{"compound": "bare Ru(0001) versus α-cristobalite SiO2(101) with 4.9 NH2 per nm²", "system": "initial uptake of bis(cyclopentadienyl)ruthenium with no inhibitor, precursor pressure of 10 Pa", "method": "transition-state theory on r2SCAN+rVV10 (no better than guessing on published processes)", "remark": "this method missed its lab check on sticking probabilities; first steps on ideal surfaces, not a film's selectivity; the slab has a lower form; this approach missed its lab check on selectivity; uptake on Ru(0001) may be too high; uptake on aminated cristobalite may be too high", "log10 of the uptake rate on Ru(0001) over that on aminated cristobalite (150 °C)": 26.1, "log10 of the uptake rate on Ru(0001) over that on aminated cristobalite (250 °C)": 21.1, "log10 of the uptake rate on Ru(0001) over that on aminated cristobalite (350 °C)": 18.0}